Crystal; Space group; Case; Method; Remark; Result; experimental value
Ni2As; Fm-3m; Fe substituting for Ni, 1 in 16; MACE-MPA-0 (machine-learned potential); -; substitution energy 0.43 eV; -
Pb7S3Se3Te; Cm, no. 8; Te_{Pb} (q = 0) (site 3 of 7), 42-atom cell, from the pure elements; r2SCAN meta-GGA; -; formation energy 2.37 eV; -
In3ZnSr4; P4/mmm, no. 123; (110) surface, 11.1 Å film; DFT-LDA; doubtful: it includes the strain energy of another functional's geometry; surface energy 0.72 J/m2; -
Ba3Si2GeO9; R-3m, no. 166; -; SevenNet-0 (machine-learned potential); -; "elastic constant C44 51.57 GPa; highest zone-centre vibration of the computed cell 697.8 cm⁻¹; Poisson's ratio (Hill average) 0.265; longitudinal speed of sound in a polycrystal 5.836 km/s; transverse speed of sound in a polycrystal 3.298 km/s; elastic Debye temperature 468.9 K"; -
NbWSnS6; Cm; -; optB86b-vdW; -; density of states within about 0.2 eV of the Fermi level 0.383 states/eV per atom; -
CdZn3SSe2Te; Ima2, no. 46; -; MACE-MPA-0 (machine-learned potential); -; volume 25.8 Å³/atom; -
NiLaGeN; P4/nmm, no. 129; (100) surface, 7.6 Å film; r2SCAN meta-GGA; -; calculated band gap 0.00 eV; -
BiAgOSe; P4/nmm, no. 129; Vac_{Bi} (q = 0), 32-atom cell, from the pure elements; HSE06 hybrid DFT; doubtful: it includes the strain energy of another functional's geometry; formation energy 3.50 eV; -
Li5NaTe2F2; I4/mmm, no. 139; -; PET-MAD-S 1.6 (machine-learned potential); -; bulk modulus 40 GPa; -
Zn3AuIr2; C2/m, no. 12; -; HSE06 hybrid DFT; -; density of states within about 0.4 eV of the Fermi level 0.166 states/eV per atom; -
aluminium; -; (001) surface, 8.0 Å film; DFT (PBEsol); -; work function 4.33 eV; work function = 4.41 eV (fcc, (001) face)
VTaB4; P6/mmm, no. 191; (11-20) surface, 6.1 Å film; DFT (PBEsol); -; density of states within about 0.2 eV of the Fermi level 0.275 states/eV per atom; -
Sc2PdPt8Bi; Cm; close pair; r²SCAN+SOC; doubtful: it includes the strain energy of another functional's geometry; interaction energy of the pair (negative for attraction) -0.305 eV; -
BiSr2I; R-3m, no. 166; (11-20) surface, 7.3 Å film; DFT (PBEsol); -; ionization energy 3.48 eV; -
InScRb2Cl6; R-3, no. 148; Vac_{Cl} (q = 0), 30-atom cell; TASK; -; "net spin moment of the cell 1 μB; largest spin moment on one atom 0.318 μB"; -
Hf4Bi2AsP; P-3m1; neutral P interstitial, 32-atom cell; r2SCAN meta-GGA; -; largest shift of a host atom 0.422 Å; -